DFT results

tetragonal Pb₂TiSnO₆ in I4mm, neutral point defect Oᵢ, 30-atom cell, from the pure elements / PBE (remark: doubtful: it includes the strain energy of another functional's geometry) / formation energy 3.80 eV
hexagonal hafnium carbide in P6₃/mmc, neutral point defect Cuᵢ, 32-atom cell, C-rich / SevenNet-l3i5 (machine-learned potential) / formation energy 1.34 eV
tetragonal SrCaTi₂O₆ in I4̄2m, neutral point defect Ti_Ca, 40-atom cell, from the pure elements / PBE (remark: doubtful: it includes the strain energy of another functional's geometry) / formation energy 2.90 eV
Pt3Te5Se in R3, neutral Se-on-Te antisite (site 1 of 3), 36-atom cell, from the pure elements / MACE-MPA-0 (machine-learned potential) / formation energy 0.17 eV
orthorhombic Mo₃ReTe₈ in Pmm2, neutral point defect V_Te (site 4 of 4), 24-atom cell, from the pure elements / rVV10 / formation energy 2.62 eV
trigonal Hf₂SSe₂Te in P3m1, neutral point defect V_Te, under +1.2% of biaxial strain in the (0001) plane (on the ordered crystal's own axes), 24-atom cell, from the pure elements / PET-OMat-S (machine-learned potential) (remark: doubtful: it includes the strain energy of another functional's geometry) / formation energy 2.28 eV
HfTa2C3 in Immm, neutral C vacancy (site 1 of 2), 30-atom cell, from the pure elements / r²SCAN / formation energy 1.16 eV
trigonal In₂AlSb₃ in P3m1, neutral point defect Fᵢ, 24-atom cell, from the pure elements / PBE (remark: doubtful: it includes the strain energy of another functional's geometry) / formation energy -3.09 eV